unmodified nickel (111), ordered monolayer of the thiol C12H23F3S (R-SH → RS* + ½ H2, R = 12,12,12-trifluorododecyl), 3.85 molecules per nm², 1 per cell / BEEF-vdW on rev-vdW-DF2 geometries (remark: not checked against measurements) / grafting energy per molecule from the vapour onto the ungrafted surface (favourable when negative): -1.71 eV / bare-surface work function Φ<sub>0</sub>: 5.28 eV
reaction SiH<sub>3</sub>N(CH<sub>3</sub>)<sub>2</sub>* → SiH<sub>2</sub>N(CH<sub>3</sub>)<sub>2</sub>* + H* on Ru/Si-terminated CsCl-type RuSi(110) precovered with 12.3 F per nm², 0.97 nm² cell / harmonic transition-state theory on RPBE//rev-vdW-DF2 (remark: the surface itself rearranges; the layer rearranges into a lower form than its reference; an adsorbed state may be short-lived; it may split as it lands; the layer has a lower arrangement that the search missed; counts from the reactant's rearranged layer; may include a further rebuilding of the surface; may be too fast, as any rise to the separated fragments isn't counted) / log10(k<sub>f</sub>/s⁻¹) at 200 °C: 8.3 / log10(k<sub>f</sub>/s⁻¹) at 300 °C: 9.2 / log10(k<sub>f</sub>/s⁻¹) at 400 °C: 9.8
hafnon (HfSiO<sub>4</sub>), point defect Ge<sub>Hf</sub>, net spin 1 μB at charge +1 and 0 μB at charge 0 / HSE06 / total mass-weighted distortion ΔQ (+1/0): 2.59 amu^½ Å / peak atomic displacement for the +1/0 charge-state pair: 0.18 Å
initially bare TiN(100), with N replaced by 3 Cl at 2.8 per nm², recoil ejection of Cl from the surface, kick along the outward normal to the Cl atom, which has 3 Cl-Ti bonds to the surface and lies 1.02 Å below the highest atom, 0.71 nm² cell at 0 K, one trajectory after a recoil of 5.088 eV / r2SCAN molecular dynamics (remark: the fragment may still share charge with the slab where its flight was stopped) / Cl restoring force (t = 9.98 fs): 1.73 eV/Å / Cl restoring force (t = 21.4 fs): 1.94 eV/Å / Cl restoring force (t = 34.53 fs): 1.60 eV/Å / Cl restoring force (t = 47.16 fs): 1.23 eV/Å / Cl restoring force (t = 63.93 fs): 0.78 eV/Å / Cl restoring force (t = 83.58 fs): 0.43 eV/Å
periclase (MgO), point defect Pd<sub>Mg</sub>, net spin 0 μB at charge +2 and 1 μB at charge +1 / r2SCAN (remark: such energies were too low in their lab check) / vertical emission energy for radiative electron capture at charge state +2: 3.18 eV / vertical photoionization energy for hole emission from charge state +2: 2.51 eV
amorphous Ti72Al18N10, melt-quenched, atoms at rest / r2SCAN + Kubo-Greenwood on PBEsol geometries (remark: this method missed its lab check on glasses; one sample is partly crystalline; a learned potential made the glass) / electrical resistivity in the T → 0 limit: 201 μΩ cm
HfZrO<sub>4</sub> (Pc, #7), (V<sub>O</sub>–H<sub>i</sub>) defect complex, on the O site with 1 Hf + 2 Zr neighbours at a mean 2.11 Å, net spin 0 μB at charge -1 and 1 μB at charge -2, in a metastable form at charge -1 / DD-r2SCAN + one-dimensional multiphonon theory with HSE06 coupling (remark: a lower electronic state was found; such values missed their lab check badly, and real capture can be far faster) / direct multiphonon electron capture cross-section at 300 K, charge state -1: 2.3e-16 cm²
O vacancy capturing one H in amorphous Sn-Zn-O (Sn:Zn = 2:1), mean over sites / r2SCAN (remark: a learned potential made the glass; not checked against measurements) / smallest activation energy for an elementary H jump between metal cations, charge state +1: 1.85 eV
InSb-I, point defect Br<sub>Sb</sub> / r2SCAN+rVV10 with HSE06 band edges + a hydrogenic model with r2SCAN's band mass (remark: an unsure finite-size correction; spin-orbit coupling matters here, and is left out; this method missed its lab check) / E(2+/+) - E<sub>VBM</sub>: 0.35 eV / E<sub>CBM</sub> - E(2+/+): 0.01 eV / E(+/0) - E<sub>VBM</sub>: 0.36 eV / E<sub>CBM</sub> - E(+/0): 0.00 eV
monoclinic ZrO<sub>2</sub> (P2<sub>1</sub>/c, #14), (C<sub>O</sub>–Ca<sub>Zr</sub>) defect complex, charge -1, spin 1/2, on the O site with 3 Zr at a mean 2.09 Å, about C1 symmetry, nucleus: Zr with 6 O at 2.05 to 2.31 Å and 1 C at 2.25 Å, 2.25 Å from the atom with the most spin / r2SCAN on HSE06 geometries (remark: the isotropic part lacks core polarization; in a test radical the isotropic part was over 25% off the all-electron value) / anisotropic component (A∥ − A<sub>iso</sub>)/2 of the ⁹¹Zr hyperfine tensor: -1.53 MHz
amorphous ternary oxide containing indium and zinc in a mole ratio of 2 to 1, In atom (bonded to 5 O at 2.02 to 2.19 Å), defect-free, quenched sample 6 / HSE06 on r2SCAN geometries (remark: such values missed their lab check, which had only other elements; a learned potential made the glass; the sign means little, as η is near 1) / ¹¹⁵In quadrupolar coupling constant C_Q: 198 MHz
rutile SnO2 (P42/mnm), Au on Sn's site, charge 0, spin 1/2, about C2h symmetry, nucleus: Sn with 6 O at 2.05 to 2.07 Å, 5.73 Å from the atom with the most spin, mean of 4 alike / HSE06 (remark: the isotropic part lacks core polarization) / isotropic ¹¹⁹Sn hyperfine coupling constant A<sub>iso</sub>: 6.85 MHz / A<sub>dip</sub>(¹¹⁹Sn) (A∥ = A<sub>iso</sub> + 2A_dip): 0.21 MHz
GaN(10-10), with one F on each top Ga and one H on each top N, recoil ejection of GaF from the surface, kick along the outward normal to the group GaF as a whole, which has 3 Ga-N bonds to the surface and whose Ga lies 1.60 Å below the highest atom, 0.99 nm² cell at 0 K / r2SCAN molecular dynamics (remark: not checked against measurements) / estimated outward kinetic energy of the ejected GaF after a recoil of 11.17 eV: 0.68 eV / estimated outward kinetic energy of the ejected GaF after a recoil of 12.15 eV: 1.93 eV
SiCl4 adsorbed on Si-terminated IrSi(011) (axes b < a < c) precovered with 3.8 PF3 per nm², 1.57 nm² cell / rev-vdW-DF2 (remark: this method missed its lab check on clean surfaces) / ΔE<sub>ads</sub> (negative for stable adsorption): -0.41 eV / ΔE<sub>ads</sub> relative to the clean surface (positive = weaker adsorption): 0.03 eV
amorphous ternary oxide containing indium and zinc in a mole ratio of 1 to 2, O atom (bonded to 2 In and 1 Zn; 3.19 Å from the defect) at an O vacancy with one H 2.5 Å away (charge -1; as H on metal; the missing O was bonded to 1 In and 3 Zn; the metals nearest to the vacant site are In at 1.6 Å, Zn at 1.8 Å, Zn at 1.8 Å, Zn at 2.1 Å and In at 3.4 Å) / r2SCAN (remark: such values missed their lab check; a learned potential made the glass; it may ionize in a larger cell; metals trap two of the electrons, and in HSE06 such forms are almost never as stable as charge +1) / ¹⁷O quadrupolar coupling constant C_Q: 2.57 MHz / electric field gradient asymmetry parameter: 0.20
aminated monoclinic HfO<sub>2</sub>(001) with 3.8 × 10¹⁴ cm⁻² bridging NH<sub>2</sub> and 3.8 × 10¹⁴ cm⁻² bridging OH, surface Hf atom (bonded to 6 O, and to F of the adsorbate; 1.6 Å below the adsorbate-free surface's top heavy atom) beside reacted WF6 (split into F5H2NW (with NH2 from the slab, on Hf and O) and F (on Hf)), coverage 0.95 per nm² / HSE06 ΔSCF on r2SCAN+rVV10 geometries (remark: its lab check passed, but had no case like this; the surface is metastable, as it has a lower form; other products may be lower; less sure for a transition metal in a compound) / E<sub>B</sub>(Hf 4f7/2) − E<sub>B</sub>(substrate Hf 4f7/2): 0.47 eV